| Formula | Case | Functional | Remark | Result |
|---|---|---|---|---|
| (001)Ge/GeO2 structure (model no. 2) | model's 8 Ge atoms bonded to two Ge and two O in the Ge in a stack | PBEsol on HSE06 geometries | atoms' shifts narrowly missed their lab check; one small model of the interface | average initial-state Ge 2p core-level shift relative to the mean binding energy inside the germanium 0.14 eV; minimum initial-state ΔBE(Ge 2p) vs. mean line in the Ge interior -0.11 eV; maximum initial-state Ge 2p core-level shift relative to the mean line inside the Ge 0.29 eV |
| SiO2 film on a relaxed Si0.25Ge0.75(001) substrate | model's 2 Ge atoms bonded to two Ge, one H and one Si in the Si0.25Ge0.75 in a stack | PBEsol on HSE06 geometries | atoms' shifts narrowly missed their lab check; one small model of the interface; the alloy is an ordered stand-in | avg. initial-state Ge 2p CLS vs. mean BE in the Si0.25Ge0.75 interior -0.09 eV; lowest initial-state Ge 2p BE shift with respect to the average line position in the Si0.25Ge0.75 interior -0.09 eV; maximum initial-state chemical shift of the Ge 2p binding energy from its average inside the Si0.25Ge0.75 -0.08 eV |